Simulation summary

## tetragonal ScGaP2O8 in P-4, no. 81, -1% equibiaxial strain in (001)
DFT (PBEsol) results
theoretical band gap: 5.03 eV

## SnSiO4 in Cmmm, +0.8% biaxial strain in the (001) plane
PET-OMAD-S (machine-learned potential) results
atomic volume: 10.0 Å³/atom

## ScNbO4 in P-4m2
SevenNet-0 (machine-learned potential) results
atomic volume: 10.7 Å³/atom

## rhombohedral CsLaS2 in R-3m, no. 166, +1% equibiaxial strain in (0001)
HSE06@PBE results
theoretical band gap: 3.36 eV

## trigonal Ga4Al2N3As3 in P3m1, no. 156
DFT (PBEsol) results
ΔEf: -0.31 eV/atom

## hexagonal GaZr in P-6m2, no. 187, with the lattice vectors of HfZr
DFT (PBE) results
lowest zone-centre optic mode frequency (negative when imaginary): 66.24 cm-1

## rhombohedral Sn2Pb7Si in R3m, no. 160
MACE-MPA-0 (machine-learned potential) results
elastic constant C44: 6.06 GPa
Poisson's ratio (Hill): 0.389
vL (polycrystal): 2.318 km s⁻¹
aggregate shear-wave velocity VS: 0.987 km s⁻¹
elastic Debye temperature θD: 98.47 K

## tetragonal Sr2HfTiO6 in P4/mmm, no. 123
PBEsol+U results
remark: doubtful
hole effective mass (harmonic mean over directions): 1.323 m_0

## cubic Ta4GeC3 in P-43m, no. 215
DFT (PBE) results
Poisson's ratio (Hill): 0.458

## trigonal Zn2SSe in P3m1, no. 156
DFT (PBEsol) results
lowest zone-centre optic mode frequency (negative when imaginary): 59.59 cm-1

## trigonal SnPt2S6 in P-31m, no. 162, +2% equibiaxial strain in (0001)
DFT (LDA) results
effective mass of electrons: 0.65 m_0

## hexagonal HfMo2N3 in P63/mmc, no. 194, +2% equibiaxial strain in (11-20)
DFT (r2SCAN) results
lattice constant c: 17.55 angstrom
density: 10.53 g cm⁻³
avg. NN distance rNN: 2.223 angstrom
shortest bond length from Hf to its first coordination sphere: 2.266 angstrom
maximum distance from Hf to its first-shell neighbors: 2.279 angstrom
strain along the (11-20) plane normal: -1.386 %

## CoNi2Al in R-3m, on the lattice of CoCu2Al
r2SCAN+rVV10 results
density of states N(E) averaged over approximately EF ± 0.2 eV: 0.901 states/eV per atom
average electron speed at the Fermi level: 3.214 10⁵ m/s
near-EF spin polarization: -62.55 %
largest local spin magnetic moment μ_spin: 2.096 μ_B

## monoclinic W3NbGe2Si6 in C2/m, no. 12
DFT (PBE) results
atomic volume: 14.4 Å³/atom

## orthorhombic TaNbO5 in Pmmm, no. 47
SevenNet-l3i5 (machine-learned potential) results
atomic volume: 14.3 Å³/atom

## trigonal Ga3AlAs4 in P3m1, no. 156
DFT (r2SCAN) results
length of lattice vector a: 3.998 angstrom
lattice constant c: 13.18 angstrom
density: 4.877 g cm⁻³
avg. NN distance rNN: 2.453 angstrom

## TiMnO4 in Cmmm
LAK results
largest local spin magnetic moment μ_spin: 2.859 μ_B

## K2SiO3 in Cmc21
DFT (PBEsol) results
lowest zone-centre optic mode frequency (negative when imaginary): 72.57 cm-1
average high-frequency dielectric constant: 2.497
long-wavelength index of refraction (isotropic average): 1.580
measured: K2SiO3 (phase not stated): refractive index = 1.52 (at 589 nm, least principal value, 298 K)

## monoclinic Ti3Mo3C5 in Cm, no. 8
DFT (PBE) results
length of lattice vector a: 5.308 angstrom
b: 9.159 angstrom
lattice constant c: 5.339 angstrom
density: 6.667 g cm⁻³
avg. NN distance rNN: 2.067 angstrom
∠(a, c) of the conventional cell: 109.4 deg

## Ge2BiSb3Te8, sheet, +0.75% biaxial strain in its plane
PW91 results
remark: doubtful
valence band maximum below the vacuum level: 4.65 eV

## orthorhombic TiNbSi4 in Amm2, no. 38
revPBE results
remark: doubtful: it includes the strain energy of another functional's geometry
ΔEf: -0.45 eV/atom

## trigonal TaC in P3m1, no. 156
PET-OMAD-S (machine-learned potential) results
ΔEf: -0.06 eV/atom
measured: TaC (NaCl-type, Fm-3m): formation enthalpy = -140 kJ/mol

## monoclinic Ba8NBi4F in C2/m, no. 12, +1% [001] uniaxial strain
PET-MAD-S 1.6 (machine-learned potential) results
atomic volume: 38.7 Å³/atom

## KCuVN2 in P-4m2
PET-OMat-S (machine-learned potential) results
remark: without LO-TO splitting
highest optical phonon frequency at Γ: 523 cm-1

## orthorhombic CdMn2O4 in Fddd, no. 70
DFT (PBE) results
effective mass of electrons: 0.93 m_0

## Mn2Fe5Pt in Amm2, on the lattice of Mn2Fe5Ni
DFT (PBEsol) results
avg. NN distance rNN: 2.372 angstrom
⟨d⟩ from the Pt site to its 14 NNs: 2.580 angstrom

## rhombohedral CdZn3S3Se in R3m, no. 160, +3% equibiaxial strain in (0001)
SevenNet-0 (machine-learned potential) results
atomic volume: 23.3 Å³/atom

## cubic CaHfO3 in Pm-3m, no. 221, with the lattice vectors of CaTiO3
DFT (PBE) results
avg. NN distance rNN: 2.104 angstrom
⟨d⟩ from the Hf site to its 6 NNs: 1.943 angstrom

## Mn in Im-3m
optB88-vdW results
remark: not the ground state
magnetic moment: 0.69 μB per atom

## NaMnO2 in C2/m, on the lattice of NaNiO2
DFT (PBE) results
bulk modulus B0: 141 GPa

## monoclinic Hf3Zr3Ti2O16 in C2, no. 5, +0.5% equibiaxial strain in (010)
DFT (PBE) results
length of lattice vector a: 11.57 angstrom
b: 5.054 angstrom
lattice constant c: 10.16 angstrom
density: 7.112 g cm⁻³
avg. NN distance rNN: 1.984 angstrom
shortest bond length from Ti to its first coordination sphere: 1.844 angstrom

## tetragonal Pb2HfSnO6 in I4mm, no. 107
DFT (PBEsol) results
atomic volume: 13.8 Å³/atom